Crystal, Case, Method, Remark, Result
the aqueous equilibrium [MoO2(C3H3O4)(OH)(H2O)] ⇌ [MoO2(C3H2O4)(OH)(H2O)]⁻ + H⁺, "ligand, in any protonation state: malonate", ωB97M-V/C-PCM//B3LYP-D4 with no outer waters and a literature proton hydration energy, the same calculation in ωB97M-V/SMD missed its lab check, pKa value at 25 °C -3.2
H2CO3(aq) ⇌ H⁺(aq) + HCO3⁻(aq), "ligand, in any protonation state: carbonate", ωB97M-V/SMD//B3LYP-D4 with no outer waters and a literature proton hydration energy, this method missed its lab check; the method's mean absolute error on like measurements is 3.0 log units, pKa value at 25 °C 1.9; ΔG°_rxn(25 °C) 10.8 kJ mol⁻¹
acid–base equilibrium [Al(H3SiO4)(H2O)5]²⁺ ⇌ H⁺ + [Al(H3SiO4)(OH)(H2O)4]⁺ in aqueous medium, "ligand, in any protonation state: silicate", ωB97M-V/SMD//B3LYP-D4 with 12 explicit outer waters plus a DLPNO-CCSD(T) correction found without them, the same calculation in ωB97M-V/SMD missed its lab check; the method's mean absolute error on like measurements is 1.9 log units, pKa value at 25 °C 5.2
[TeO(OH)5]⁻ = [TeO2(OH)4]²⁻ + H⁺ (aqueous), -, r²SCAN-D4/SMD//B3LYP-D4 with 12 explicit outer waters, the same calculation in ωB97M-V/SMD missed its lab check; the method's mean absolute error on like measurements is 2.6 log units, pKa value at 25 °C 9.6
[Ta(O2)2(OH)2(H2O)]⁻ = [Ta(O2)2(OH)3]²⁻ + H⁺ (aqueous), "ligand, in any protonation state: peroxide", ωB97M-V/SMD//B3LYP-D4 with no outer waters and a literature proton hydration energy, this method missed its lab check; the method's mean absolute error on like measurements is 4.1 log units, pKa value at 25 °C 7.6; ΔG°_rxn(25 °C) 43.4 kJ mol⁻¹
the aqueous equilibrium [VOF3(OH)(H2O)]⁻ ⇌ [VO2F3]²⁻ + H2O + H⁺, -, LC-ωPBE-D3(BJ)/SMD//B3LYP-D4 with no outer waters and a literature proton hydration energy, the same calculation in ωB97M-V/SMD missed its lab check; the method's mean absolute error on like measurements is 4.1 log units, pKa value at 25 °C 5.8
deprotonation of aqueous C4H6NO4⁻ to give C4H5NO4²⁻ and H⁺, "ligand, in any protonation state: L-aspartate", r²SCAN-D4/SMD//B3LYP-D4 with no outer waters and a literature proton hydration energy, the same calculation in ωB97M-V/SMD missed its lab check; the method's mean absolute error on like measurements is 3.4 log units, pKa value at 25 °C 14.1
dissociation of aqueous C5H10NO2⁺ into H⁺ and C5H9NO2, "ligand, in any protonation state: L-prolinate", r²SCAN-D4/SMD//B3LYP-D4 with 12 explicit outer waters, the method's mean absolute error on like measurements is 2.0 log units, pKa value at 25 °C -0.9
loss of H⁺ and H2O from [YCl2(H2O)6]⁺ to give [YCl2(OH)(H2O)4] in water, -, ωB97M-V/SMD//B3LYP-D4 with no outer waters and a literature proton hydration energy, this method missed its lab check; the method's mean absolute error on like measurements is 4.1 log units, pKa value at 25 °C 8.0; ΔG°_rxn(25 °C) 45.6 kJ mol⁻¹
the aqueous equilibrium [Sb(C2H3O2)(OH)2(H2O)] ⇌ [Sb(C2H3O2)(OH)3]⁻ + H⁺, "ligand, in any protonation state: acetate", PBE0-D3(BJ)/SMD//B3LYP-D4 with no outer waters and a literature proton hydration energy, the same calculation in ωB97M-V/SMD missed its lab check; the method's mean absolute error on like measurements is 4.1 log units, pKa value at 25 °C 7.9
reaction [Ru(C6H5N3)(H2O)5]³⁺ ⇌ [Ru(C6H5N3)(OH)(H2O)4]²⁺ + H⁺ in aqueous solution, "ligand, in any protonation state: benzotriazole", LC-ωPBE-D3(BJ)/SMD//B3LYP-D4 with no outer waters and a literature proton hydration energy, the same calculation in ωB97M-V/SMD missed its lab check; the method's mean absolute error on like measurements is 4.1 log units, pKa value at 25 °C -5.0
acid–base equilibrium [Co(H2PO4)(H2O)5]²⁺ ⇌ H⁺ + [Co(HPO4)(H2O)5]⁺ in aqueous medium, "ligand, in any protonation state: phosphate", ωB97M-V/SMD//B3LYP-D4 with 12 explicit outer waters, this method missed its lab check; the method's mean absolute error on like measurements is 1.6 log units; a structure keeps a stray imaginary mode, pKa value at 25 °C -0.1; ΔG°_rxn(25 °C) -0.5 kJ mol⁻¹
aqueous reaction of [Ge(C2H4NO2)(OH)4]⁻ with H2O to give [Ge(C2H4NO2)(OH)5]²⁻ and H⁺, "ligand, in any protonation state: glycinate", r²SCAN-D4/SMD//B3LYP-D4 with no outer waters and a literature proton hydration energy, the same calculation in ωB97M-V/SMD missed its lab check; the method's mean absolute error on like measurements is 4.0 log units, pKa value at 25 °C 19.0
the aqueous equilibrium [Cu(C4H4O6)(H2O)3] ⇌ [Cu(C4H3O6)(H2O)3]⁻ + H⁺, "ligand, in any protonation state: L-tartrate", PBE0-D3(BJ)/SMD//B3LYP-D4 with 12 explicit outer waters, the same calculation in ωB97M-V/SMD missed its lab check; the method's mean absolute error on like measurements is 2.2 log units, pKa value at 25 °C 5.3
[Si(C4H4O6)(OH)3]⁻ = [Si(C4H3O6)(OH)3]²⁻ + H⁺ (aqueous), "ligand, in any protonation state: L-tartrate", PBE0-D3(BJ)/SMD//B3LYP-D4 with 12 explicit outer waters, the same calculation in ωB97M-V/SMD missed its lab check; the method's mean absolute error on like measurements is 2.2 log units, pKa value at 25 °C -0.5
the aqueous equilibrium C2H6O7P2²⁻ ⇌ C2H5O7P2³⁻ + H⁺, "ligand, in any protonation state: 1-hydroxyethane-1,1-diphosphonate", ωB97M-V/SMD//B3LYP-D4 with 12 explicit outer waters, the method's mean absolute error on like measurements is 1.1 log units, pKa value at 25 °C 6.8; ΔG°_rxn(25 °C) 38.8 kJ mol⁻¹